Calculated properties

- wurtzite-phase Al0.67Sc0.33N(0001) layer between two molybdenum (110) contacts held at the same potential, 8 cation planes thick, ordered alloy with zigzag chains of the rarer cation, bcc Mo strained to fit the film, abrupt single-domain model, with Nb in place of the metal of the electrode's first plane at its top interface, polarized toward the top interface: r²SCAN+rVV10 (remark: not checked against measurements) top-interface electron barrier change from the unmodified interface -0.06 eV